First-principles data

| compound | symmetry | method | volume per atom [A^3/atom] |
|---|---|---|---|
| Mn5Ir | C2/m | r²SCAN | 14 |